1. C6H12N2PdS4 (P-1): rev-vdW-DF2 m$_{h}$* (harmonic average over directions) 2.789 m_e
2. Y$_{2}$FePt$_{3}$Si$_{4}$ (P-4m2): DFT (PBEsol) (remark: without LO-TO splitting) highest-frequency Γ mode without LO–TO splitting 425 1/cm
3. LaRh$_{2}$O$_{6}$ (P-31m), +2.4% biaxial (10-10) strain at constant perpendicular cell length: HSE06 hybrid DFT net magnetization 0.3 μB per atom
4. PdGaCl$_{6}$ (P-1): r2SCAN meta-GGA volume 22 Å³/atom
5. BaLa5S8 (I-4): SevenNet-0 (machine-learned potential) elastic stiffness constant C$_{44}$ 16.23 GPa, Voigt-Reuss-Hill Poisson ratio ν$_{VRH}$ 0.363, longitudinal sound velocity v$_{l}$ (polycrystalline) 4.191 km s⁻¹, S-wave velocity of the polycrystalline material 1.945 km s⁻¹, Debye temperature from elastic constants 223.4 K
6. La2CdZnSb2O2 (P-4m2): BEEF-vdW bulk modulus B$_{0}$ 54 GPa
7. Sr2HfSnO6 (C2/m), at 10 GPa: vdW-DF-cx computed bandgap 4.6 eV
8. ordered ZrW$_{0.5}$Mo$_{0.5}$Cr (C2/m): DFT (PBEsol) volume 16 Å³/atom
9. MgVO3 (Cmcm), -3% biaxial strain in the (010) plane, other dimensions held: OFR2 net magnetization 0.2 μB per atom
10. LaFe$_{2}$Zn$_{2}$C (P4/mmm): HSE12 (remark: doubtful: the cell is unstable against strain in DFT) elastic stiffness constant C$_{11}$ 7.43 GPa, elastic stiffness constant C$_{12}$ 127.8 GPa, elastic stiffness constant C$_{13}$ 58.75 GPa, elastic stiffness constant C$_{33}$ 189.3 GPa, elastic stiffness constant C$_{44}$ 70.75 GPa
11. Ta$_{2}$Sn$_{3}$S$_{10}$ (P-3m1): vdW-DF3-opt1 (remark: doubtful: it includes the strain energy of another functional's geometry) formation energy from the elements -0.8 eV per atom
12. Mn$_{3}$Pt$_{2}$PdNi$_{6}$ (Pmm2): DFT (PBEsol) crystal density 11.62 g cm⁻³, average nearest-neighbor distance 2.532 Å, lattice parameter a 3.625 Å, cell length b 3.666 Å, c-axis length 10.90 Å, average of the 12 shortest interatomic distances from the Mn site 2.576 Å
13. La$_{5}$Ag$_{4}$Cd (P4/mmm): r2SCAN meta-GGA volume 28 Å³/atom
14. ordered In$_{0.25}$Ga$_{0.75}$Se (R3m), same cell size and shape as InGa$_{3}$S$_{4}$: HSE06+D3 computed bandgap 1.8 eV
15. ordered MgS$_{0.5}$Se$_{0.5}$ (P3m1): r2SCAN meta-GGA computed E$_{g}$^dir 3.541 eV
16. CsCl-type CuZr: DFT (PBEsol) volume 17 Å³/atom